Computed values

We ran Hartree-Fock on ordered AlP0.8As0.2 in Imm2 and found that its theoretical minimum direct band gap is 7.721 eV.